Computed values

We ran r2SCAN on Mg on Ru's site in amorphous Ru37Ta37N26 (mean over sites) (remark: not checked against measurements; a learned potential made the glass; only 2 sites gave a value) and found that its substitution energy relative to bulk Mg and bulk Ru is 0.52 eV. We ran r2SCAN on r2SCAN+rVV10 geometries on one Ne atom in amorphous-phase SiO2 (passing through a ring of 9 Si and 9 O at one periodic cell's bottleneck, centred 2.62 Å from the nearest atom of the undisturbed structure, closest contact 2.69 Å between Ne of the gas and O of the glass) (remark: not checked against measurements; a learned potential made the glass) and found that its overall permeation barrier along the optimal minimum-energy path (MEP) through the glass, referenced to the isolated gas species is 0.03 eV and its diffusion activation energy ED (maximum along the most favourable pathway through the glass, measured from the most stable site) is 0.08 eV. We ran HSE06 on interstitial Ti in wurtzite GaN (space group P63mc) (charge +1, spin 3/2, about C3v symmetry, nucleus: Ga with 4 N at 1.84 to 2.05 Å and 1 Ti at 2.34 Å, 2.34 Å from the atom with the most spin, mean of 3 alike) (remark: the ground state is unsure) and found that its nuclear quadrupole coupling constant (NQCC) of gallium-69 is -57.1 MHz, its asymmetry parameter of the electric-field-gradient (EFG) tensor is 0.06, its N↑ − N↓ in the atom's Voronoi cell is 0.059 electrons, its site-projected net spin of s character (PAW sphere) is 0.009 electrons, its spin-up minus spin-down p occupation in the atom's PAW sphere is 0.019 electrons and its Nd↑ − Nd↓ in the atom's PAW sphere is 0.020 electrons. We ran CCSD(T)//ωB97X-D3(BJ) on the gas-phase dissociative ionization e⁻ + BMe2(NH2) → BMe(NH2)⁺ + CH3 + 2 e⁻ (remark: not checked against measurements) and found that its thermochemical threshold at 0 K is 10.54 eV. When gaseous ZrF2Cl2⁻ (doublet, anion of: dichlorodifluorozirconium) is calculated with ωB97X-D3(BJ), the central atom–ligand distance d(Zr–F) is 1.965 Å, the central atom–ligand distance d(Zr–Cl) is 2.454 Å, the θ(Cl–Zr–Cl) is 139 degrees, the angle between the Zr–Cl and Zr–F bonds is 97 degrees and the θ(F–Zr–F) is 138 degrees. When a single Sb atom on free-standing graphene with an O-doped divacancy (4 rim C atoms replaced by O) is calculated with r2SCAN+rVV10 (remark: not checked against measurements; assumes that the spin changes freely), the penetration barrier through the sheet from the landing site is 1.70 eV. We ran HSE06 on a B interstitial defect in m-HfO2 (charge 0, spin 1/2, about C1 symmetry, nucleus: Hf with 7 O at 2.10 to 2.21 Å and 1 B at 2.36 Å, 2.36 Å from the atom with the most spin) (remark: hardly checked against measurements for such a metal; this charge is never the stable one; the orbital term is left out, and may be large; the isotropic part lacks core polarization) and found that its smallest-magnitude principal value of the ¹⁷⁷Hf hyperfine tensor is -2.52 MHz, its ¹⁷⁷Hf principal hyperfine coupling constant (middle by magnitude) is -24.9 MHz and its principal component of A(¹⁷⁷Hf) with the largest absolute value is -34.3 MHz. We ran PBE0-D3(BJ)//ωB97X-D3(BJ) on the gas-phase dissociation TiHCl → TiCl + H (remark: not checked against measurements) and found that its bond strength (BDE, 0 K) is 2.64 eV. We ran ωB97M-V//ωB97X-D3(BJ) on the gas-phase reaction Mo(MeCp)(CO)(NO) + Si(OH)2(OSiH3)2 → MoH(OSi(OH)(OSiH3)2)(MeCp)(CO)(NO) (second reactant: a molecular model of a geminal silanol; surface modeled: silica) (remark: not checked against measurements) and found that its ΔH‡(298 K) relative to separated reactants on the singlet surface is -27.8 kJ/mol. When BaAg (space group Pnma) (r2SCAN structure, axes b < c < a) is calculated with HSE06, the ballistic-limit conductance per cross-sectional area, current crossing the (111) plane is 0.281 ×10¹⁵ S/m². When an ordered monolayer of the amine C6H7N (R-NH2 → RNH2*, R = phenyl) on clean TiN(100) surface (areal density 3.74 nm⁻², 1-molecule supercell) is calculated with rev-vdW-DF2 (remark: not checked against measurements), the SAM formation energy per molecule vs the unfunctionalized surface and gas-phase precursor (negative if exothermic) is -1.11 eV, the reaction energy per unit area relative to the uncoated surface and gas-phase molecules (negative = favorable) is -4.1 eV/nm² and the φ (uncoated substrate) is 3.20 eV. We ran LAK on r2SCAN geometries on an O atom (bonded to 1 In, 2 Ga and 1 Zn; 3.71 Å from the defect) at interstitial H (charge -1; as H on metal; nearest metals Ga at 1.7 Å, In at 2.0 Å, In at 2.7 Å, Ga at 3.1 Å and Ga at 3.1 Å) in amorphous phase of InGaZnO4 (270 K/ps quench) (remark: such values missed their lab check; a learned potential made the glass; usually not the lowest form at this charge) and found that its C_Q (e²qQ/h) of ¹⁷O is -2.52 MHz. We ran PBEsol (partly with r2SCAN force constants) + T-matrix and Boltzmann transport on a Zn-for-In substitution in zinc-blende InAs ([defect] = 1×10²⁰ cm⁻³, q = -1, ignoring scattering from mobile carriers) (remark: the same calculation in r2SCAN missed its lab check on dopants that give free carriers; the defect's scattering is probably a little low; the change in the bonds probably reaches beyond the atoms calculated; the host's gap nearly or wholly closes in this functional) and found that its lattice thermal conductivity at 300 K with defect scattering from force-constant changes only is 19.3 W m-1 K-1. When a Ti vacancy in α-Ti (space group P63/mmc) is calculated with PBEsol (remark: this method missed its lab check), the Ω_rel is -6.9 Å3, the dE_f/dε for biaxial strain in the (001) plane, tension positive is 36 meV/% and the dE_f/dε (uniaxial stress ∥ [100], tensile ε > 0) is 10 meV/%. When a neutral vacancy on the Ti sublattice in AlTi2N (space group P63/mmc) (with pure titanium as the reservoir for the removed atom) is calculated with r2SCAN+rVV10 on rescaled r2SCAN geometries (remark: not checked against measurements), the formation energy is 3.8 eV. When gaseous Nb(NEt2)3 (name: tris(diethylamido)niobium) is calculated with binary-encounter-Bethe (BEB) theory on Hartree-Fock orbitals with an ωB97M-V threshold (remark: not checked against measurements; Hartree-Fock's electronic state may differ from DFT's), the 8 eV total electron ionisation (EI) cross-section is 0.580 Å², the 10 eV total electron ionisation (EI) cross-section is 1.53 Å², the 12 eV total electron ionisation (EI) cross-section is 2.91 Å², the 15 eV total electron ionisation (EI) cross-section is 6.57 Å², the 20 eV total electron ionisation (EI) cross-section is 15.8 Å² and the 30 eV total electron ionisation (EI) cross-section is 29.7 Å². When a single F adatom on bare θ-TaN(0001), ending in Ta is calculated with rev-vdW-DF2 (remark: the same calculation in r2SCAN+rVV10 missed its lab check on barriers), the surface migration energy by the hopping mechanism, easiest direction is 0.447 eV. When one H2 molecule in H-free a-SiO_xC_y with 9 at.% C (cell composition Si42C10O64) (at one cell's lowest site, centred 3 Å from the nearest atom of the undisturbed glass, closest contacts H to O 2.71 Å and H to O 2.80 Å, at rest) is calculated with r2SCAN+rVV10 (remark: the glass is a bond-switching model), the highest harmonic vibrational wavenumber of the guest in the rigid glass is 4360 cm-1, the 2nd largest harmonic wavenumber of the guest species with the host immobilized is 300 cm-1, the 3rd highest harmonic frequency from the guest-only partial Hessian is 260 cm-1, the ω_harm of the guest (4th highest mode, fixed host) is 200 cm-1 and the ω_harm of the guest (5th highest mode, fixed host) is 180 cm-1. When the reaction Mo(cyclo[CCHCHCHCH])CpCl2* → MoCpCl2* + cyclo[CCHCHCHCH]* on Mo(110) is calculated with harmonic transition-state theory on rev-vdW-DF2 (remark: this method missed its lab check on barriers), the log10 of the forward rate constant in s⁻¹ at 200 °C is 2.3, the log10 of the forward rate constant in s⁻¹ at 300 °C is 4.1, the log10 of the forward rate constant in s⁻¹ at 400 °C is 5.4 and the log10 of the reverse rate constant in s⁻¹ at 300 °C, per site at unit coverages is 8.9. When an O atom (bonded to 3 Ga; 3.23 Å from the defect) at interstitial H (charge -1; as H on metal; nearest metals Ga at 1.6 Å, Ga at 2.1 Å, Ga at 3.0 Å, Ga at 3.1 Å and Zn at 3.3 Å) in amorphous oxide of Ga and Zn in the atomic ratio 5:1 is calculated with r2SCAN (remark: not checked against measurements; a learned potential made the glass; usually not the lowest form at this charge; includes a lasting rearrangement of the glass; without the cell's charged background, about 0.2 eV higher per unit of positive charge; with the core hole its sign may differ), the O 1s BE shift (initial state only) vs. mean O BE of the defect-free film is -0.05 eV and the O 1s BE shift (initial state only, same atom, defective minus pristine) is 0.22 eV. When slip by 1/6[11-2] on (111) in CdTe (space group F-43m) (in the glide set, with 2×10²⁰ free electrons per cm³) is calculated with r2SCAN, the slip vector magnitude is 2.677 Å. We ran r2SCAN on polar orthorhombic (Pca21) ZrO2 with Mg on 3.12% of the cation sites and compensating vacancies on 1.56% of the O sites ((001)-oriented film at +1% epitaxial strain, biaxial, one Zr31MgO63 special quasirandom structure, uniform switching through the Pbcm phase, oxygen ions passing through the cation planes) (remark: not checked against measurements) and found that its ferroelectric switching barrier is 144.2 meV per formula unit, its energy difference between the reversed and initial states at fixed dopant positions is 0.0 meV per formula unit and its switched charge density along c divided by two (Ps) is 68.7 μC/cm2. We ran B3LYP-D4/C-PCM with 12 explicit outer waters on the [As(C2H4NO2)(OH)5]⁻ anion in water (octahedral, singlet, ligand bound by 1 amine N; ligand, in any protonation state: glycinate) and found that its mean arsenic–amine nitrogen bond length is 2.070 Å, its average As–OH bond length is 1.834 Å, its number of solute–H···OH₂ hydrogen bonds to the outer waters is 5 and its number of H-bonds accepted by the solute from the outer waters is 7. We ran PW6B95-D3(BJ)//ωB97X-D3(BJ) on the gas-phase reaction SiCl3(CH2CH2CH3) + Si(OSiH3)3 → SiCl2(CH2CH2CH3) + SiCl(OSiH3)3 (second reactant: a molecular model of an E′ centre, which is a threefold Si with an unpaired electron; surface modeled: silica) (remark: not checked against measurements) and found that its 298 K activation enthalpy for the doublet channel measured from the separated-reactant asymptote is 31.5 kJ/mol. When the wurtzite polymorph of Al0.83Sc0.17N with 2.08 vacancies per 100 cation sites charge-balanced by 2.08 vacancies per 100 N sites (zero stress, one Al39Sc8N47 special quasirandom structure (SQS)) is calculated with r2SCAN (remark: the same calculation in r2SCAN+rVV10 missed its lab check), the piezoelectric coupling coefficient kt^2 is 13.4 %. We ran r2SCAN on a Zn atom (bonded to 4 O; 2.96 Å from the defect) at an O vacancy holding two H (charge +2; as one H on metal and a hydroxyl; the missing O was bonded to 2 In and 2 Zn; nearest metals Zn at 1.9 Å, In at 2.0 Å, In at 2.3 Å, Zn at 3.0 Å and Zn at 3.5 Å) in amorphous oxide of In and Zn in the atomic ratio 1:2 (remark: such values missed their lab check; a learned potential made the glass; the sign means little, as η is near 1) and found that its nuclear quadrupole coupling constant C_Q of ⁶⁷Zn is -26.3 MHz and its EFG tensor asymmetry is 0.92. When an In atom (with a share of the trapped electrons; neighbours O at 2.03, 2.23, 2.25, 2.25 and 2.30 Å; nearest metal Zn at 2.79 Å; 2.03 Å from the defect) at an O vacancy (charge 0; the missing O was bonded to 3 In and 1 Zn; nearest metals Zn at 1.6 Å, In at 2.0 Å, In at 2.2 Å, In at 2.4 Å and In at 3.6 Å) in non-crystalline In–Ga–Zn oxide with [In]:[Ga]:[Zn] = 5:1:3 is calculated with LAK ΔSCF on r2SCAN geometries (remark: not checked against measurements; a learned potential made the glass; it may ionize in a larger cell), the XPS chemical shift ΔEb of the In 3d level relative to its mean in the defect-free film is -0.74 eV. When a C atom (in C4F4; bonded to F and C, and to Ni and Al of the surface) of reacted hexafluorobutadiene (split into 2 × F (on Al) and C4F4 (on Al and Ni)) on clean NiAl(110) (adsorbate coverage of 1.08 per nm²) is calculated with PBEsol ΔSCF on r2SCAN+rVV10 geometries (remark: not checked against measurements; other products may be lower), the vacuum-referenced C 1s binding-energy shift (work function of the adsorbate-free surface added) vs. gas-phase C4F6 (C bonded to 2 F and C) is -5.49 eV. When V3GeN (space group Cmcm) (r2SCAN cell and atomic positions, with b > c > a) is calculated with LAK + Boltzmann transport with a constant relaxation time (remark: the same calculation in r2SCAN missed its lab check on Hall coefficients for a constant mean free path; a lower, magnetic state may exist; a component's sign depends on the scattering that is assumed), the ordinary Hall coefficient for B ∥ a and ωcτ ≪ 1 at 295 K (RH < 0 for electrons) is -1.48 ×10⁻¹⁰ m³/C, the weak-field ordinary Hall coefficient at 295 K with the magnetic field along the b axis is -1.56 ×10⁻¹⁰ m³/C, the weak-field ordinary Hall constant at 295 K for a c-axis field (positive if hole-like) is -5.07 ×10⁻¹⁰ m³/C and the direction-averaged ordinary low-field Hall coefficient RH at 295 K (negative for electrons) is -2.70 ×10⁻¹⁰ m³/C. We ran HSE06 + Boltzmann transport with a constant mean free path on Ba (space group Fm-3m) (r2SCAN structure) (remark: not checked against measurements; this method found a gap on its coarse mesh, which may be false; the lattice has imaginary phonons at 295 K in one or more functionals) and found that its three-axis average of the transverse orbital MR at a field-mean free path product of 100 T nm is 16 %, its three-axis average of the transverse orbital MR at a field-mean free path product of 1000 T nm is 370 %, its ordinary (orbital) longitudinal magnetoresistance averaged over three axes at a field–mean-free-path product of 100 T nm is 16 % and its ordinary (orbital) longitudinal magnetoresistance averaged over three axes at a field–mean-free-path product of 1000 T nm is 240 %. When bare Al(111) following fluorine adsorption, 14.5 × 10¹⁴ cm⁻² F added (0.83 nm² supercell) is calculated with r2SCAN+rVV10 (remark: a rebuilt layer, which a real surface needn't reach; from a provisional projection), the average ICOHP of the intact Al–Al back bonds before surface modification, for a lifted surface Al that binds 5 added F is -2.21 eV and the mean ICOHP of the surviving back bonds to aluminum after modification, for a lifted surface aluminum atom bonded to 5 of the added fluorine atoms is -0.71 eV. We ran PBEsol on tetragonal P42/nmc Hf0.5Zr0.5O2 with Nd substituting 12.5% of the cation sites and charge-compensating vacancies on 3.12% of the O sites (zero stress, one Hf14Zr14Nd4O62 special quasirandom structure (SQS)) (remark: not checked against measurements; 4f levels left out) and found that its calculated band gap (counting any defect levels) is 3.9 eV.